DFT results

Q: What does DD-RSH-CAM give for Sc on Si's site in 3C-SiC (F-43m)?
A: The Sc–C nearest-neighbour bond length for charge 0 is 2.10 Å, the displacement of Sc from the lattice site in charge state 0 is 0.12 Å, the Sc–C nearest-neighbour bond length for charge -1 is 2.10 Å and the displacement of Sc from the lattice site in charge state -1 is 0.01 Å.